First-principles data

According to r²SCAN, an In atom (bonded to 4 O and 1 H; to 4 O without the defect; 2.28 Å from the defect) at interstitial H (charge -1; as H on metal; nearest metals Ga at 1.6 Å, In at 2.3 Å, Zn at 2.7 Å, Ga at 3.0 Å and Ga at 3.0 Å) in low-density a-InGaZnO<sub>4</sub> model with ρ = 4.75 g·cm⁻³ (remark: not checked against measurements; a learned potential made the glass; usually not the lowest form at this charge; includes a lasting rearrangement of the glass; without the cell's charged background, about 0.2 eV higher per unit of positive charge; with the core hole its sign may differ) has an initial-state In 1s binding energy relative to the average for indium in the defect-free film of -0.03 eV and an initial-state In 1s core-level shift (CLS) from the same atom's binding energy in the pristine structure of -0.47 eV.